When RuTiW₄Ta₄ (P1̄, triclinic) is calculated with rev-vdW-DF2 (remark: doubtful: it includes the strain energy of another functional's geometry), the ΔE_mix vs. C2/m Ta₂W₂Ru and C2/m Ta₂W₂Ti is -78.99 meV atom⁻¹.